First-principles data

We ran r2SCAN meta-GGA on Mg2Pt8Sb (P4/mmm) and found that its shortest Pt–Sb bond length is 2.70 Å, its shortest Mg–Pt bond length is 2.77 Å and its dNN(Pt–Pt) is 2.77 Å.
When Ga(NH3)2Cl3 (C2/m) is calculated with r2SCAN+rVV10 shifted to the HSE06 gap, the refractive index (589 nm, 8° from c) is 1.68, the refractive index at 589 nm nearly normal to the bc plane is 1.78 and the index of refraction along b at a wavelength of 589 nm is 1.78.
When Sr2PuHfO6 (C2/m) is calculated with r2SCAN meta-GGA, the electron effective mass mn* (density of states) is 5.4 m₀, the effective DOS Nc (T = 300 K) is 3.1e+20 cm^-3, the E(next same-spin CB) − E(lowest CB) is 0.39 eV, the energy offset to the CBM of the other spin channel is 1.06 eV, the hole effective mass mh* is 8.2 m₀ and the valence-band density-of-states effective mass is 8.8 m₀.
We ran r2SCAN+rVV10 on Ba2ThPuS6 (P21/c) and found that its energy above the convex hull is 34 meV/atom, its crystal binding energy relative to isolated atoms is 5.54 eV/atom, its mass density is 5.48 g/cc and its formation energy with SOC is -2.250 eV/atom.
We ran r2SCAN meta-GGA on ordered Hf0.5Ti0.5Fe2 (F-43m) and found that its L* (CIELAB colour) is 83, its CIE 1976 a* coordinate is -4, its CIE b* is 8 and its CIELAB chroma C* is 9.
We ran r2SCAN + spin-orbit coupling on Li2Sn(OH)6·2H2O (P21/c) and found that its band gap Eg including spin-orbit coupling (r2SCAN) is 4.87 eV.
When Hf2ZnAl3 (P63/mmc) is calculated with r2SCAN meta-GGA, the electronic DOS at the Fermi energy is 0.45 per eV per atom.
When In2SiS3 (P-1) is calculated with r2SCAN+rVV10, the CBM effective mass is 0.46 m₀.
When AlTi4Se8 (F-43m) is calculated with r2SCAN meta-GGA, the d ln M/d ln V is 0.65 and the bulk modulus −V(∂P/∂V) is 59.4 GPa.
When C2H10N2O12S4Zn3 (C2/c) is calculated with r2SCAN+rVV10, the bulk/shear modulus ratio is 2.08, the longitudinal elastic wave velocity (vl) is 4.03 km/s, the transverse sound velocity is 2.18 km/s, the average sound velocity is 2.43 km/s, the T_Debye is 331 K and the minimum lattice contribution to the thermal conductivity is 0.98 W m⁻¹ K⁻¹.
We ran r2SCAN meta-GGA on Rb3PaO4 (Cmmm) and found that its average Bader volume of Rb is 26.1 Å^3, its average Bader volume of Pa is 16.8 Å^3 and its average Bader volume of O is 16.9 Å^3.
When C24H30N6O6S2 (P-1) is calculated with r2SCAN+rVV10, the CBM effective mass is 42.00 m₀.